Calculated properties

Compound	Case	Functional	Remark	Result
4H-silicon carbide	gallium-chlorine pair (Ga_Si–Cl_C), 4H polytype, charge -1, spin 1/2, on the hexagonal site of C and the hexagonal site of Si, about C1 symmetry, nucleus: C with 4 Si at 1.87 to 1.90 Å, 4.38 Å from the atom with the most spin	hybrid DFT (HSE06)	-	isotropic ¹³C hyperfine coupling a 23.5 MHz; axial ¹³C hyperfine coupling b (A∥ = a + 2b) 1.37 MHz; net spin on the atom (in its Voronoi cell) 0.015 electrons; net s spin on the atom (in its PAW sphere) 0.003 electrons; net p spin on the atom (in its PAW sphere) 0.007 electrons
cubic diamond (carbon)	substitutional sodium (Na_C), charge 0, spin 3/2, about Td symmetry, nucleus: C with 3 C at 1.48 Å and 1 Na at 1.90 Å, with the most spin, mean of 4 alike	r²SCAN on HSE06 geometries	in a test radical the isotropic part was over 25% off the all-electron value	isotropic ¹³C hyperfine coupling a 37.6 MHz; axial ¹³C hyperfine coupling b (A∥ = a + 2b) 22.4 MHz